Within RPBE//rev-vdW-DF2, O-precovered Mo(110) (10.7 O per nm²) with adsorbed SiH4 (1.12 nm² cell) (remark: the same calculation in rev-vdW-DF2 missed its lab check on clean surfaces; an adsorbed state may be short-lived; it may split as it lands; the layer has a lower arrangement that the search missed; it binds differently on the clean surface) is found to have a change in adsorption energy from the clean surface (positive if weaker) of 1.72 eV.
CuCl on Al-terminated θ-CuAl2(001) with 5.5 preadsorbed Cl atoms per nm² (1.46 nm² cell) was studied in RPBE//rev-vdW-DF2 (remark: the same calculation in rev-vdW-DF2 missed its lab check on clean surfaces; the layer rearranges into a higher form than its reference, and a lower one may exist; an adsorbed state may be short-lived), where its change in adsorption energy from the clean surface (positive if weaker) equals 0.88 eV.
N2 adsorbed on Ru(0001) precovered with 1.3 PhEt per nm² (1.59 nm² cell, PhEt: ethylbenzene) was studied in rev-vdW-DF2 (remark: this method missed its lab check on clean surfaces; the clean surface's cell may differ in width), where its change in adsorption energy from the clean surface (positive if weaker) equals 0.01 eV.
atomic H adsorbed on Ir(111) precovered with 1.9 (MeCp) per nm² (1.61 nm² cell) was studied in RPBE//rev-vdW-DF2 (remark: the same calculation in rev-vdW-DF2 missed its lab check on clean surfaces; the clean surface's cell may differ in width), where its change in adsorption energy from the clean surface (positive if weaker) equals 0.08 eV.
Within rev-vdW-DF2, SiHCl3 adsorbed on Si-terminated tetragonal MoSi2(112) precovered with 12.1 O per nm² (1.24 nm² cell) (remark: this method missed its lab check on clean surfaces; the surface itself rearranges; the layer has a lower arrangement that the search missed; may include a further rebuilding of the surface; it binds differently on the clean surface) is found to have a change in adsorption energy from the clean surface (positive if weaker) of -0.12 eV.
Within optB88-vdW//rev-vdW-DF2, atomic H adsorbed on Ni/Si-terminated NiSi(111) precovered with 1.3 (Cp) per nm² (1.54 nm² cell) (remark: the same calculation in rev-vdW-DF2 missed its lab check on clean surfaces; the clean surface's cell may differ in width) is found to have a change in adsorption energy from the clean surface (positive if weaker) of -0.03 eV.
HCOOH adsorbed on Rh(211) precovered with 1.7 hfac per nm² (1.78 nm² cell, hfac: hexafluoroacetylacetonate) was studied in RPBE//rev-vdW-DF2 (remark: the same calculation in rev-vdW-DF2 missed its lab check on clean surfaces; the search may have missed a lower arrangement of the layer; the clean surface's cell may differ in width), where its change in adsorption energy from the clean surface (positive if weaker) equals 0.06 eV.
adsorbed SiHI2 on the Si-terminated (111) surface of CoSi2 at a preadsorbed Si coverage of 16.1 atoms nm⁻² (1.12 nm² cell) was studied in rev-vdW-DF2 (remark: this method missed its lab check on clean surfaces; an adsorbed state may be short-lived), where its change in adsorption energy from the clean surface (positive if weaker) equals 0.36 eV.
Within optB88-vdW//rev-vdW-DF2, the Al(CH3)3 adsorbate on the NiAl(110) slab with mixed Al–Ni termination and a pre-existing adlayer of 8.5 CO units per nm² (0.94 nm² cell) (remark: the same calculation in rev-vdW-DF2 missed its lab check on clean surfaces; it may split as it lands; it binds differently on the clean surface) is found to have a change in adsorption energy from the clean surface (positive if weaker) of 0.38 eV.
Within rev-vdW-DF2, SiH3 adsorbed on Ni-terminated δ-Ni2Si(100) (axes b < a < c) precovered with 1.9 (EtCp) per nm² (1.57 nm² cell) (remark: this method missed its lab check on clean surfaces; the clean surface's cell may differ in width) is found to have a change in adsorption energy from the clean surface (positive if weaker) of 0.84 eV.